| Crystal | Symmetry | Functional | Result |
|---|---|---|---|
| Ni2SnO5 | P-1 | r2SCAN+U+rVV10 | mass per unit volume 6.25 g/cm^3; decomposition energy (negative if stable) 84 meV per atom; DOS at the Fermi level 0.16 per eV per atom |
| ZrIr2Pt | P4/mmm | r2SCAN | mean atomic volume 15.7 Å3/atom |
| Mg6Mo2O9 | P-1 | r2SCAN+U | mass per unit volume 4.66 g/cm^3; decomposition energy (negative if stable) 15 meV per atom |
| AgZn2InSe4 | P-3m1 | r2SCAN+rVV10 | net magnetic moment μ 0.00 μB per atom |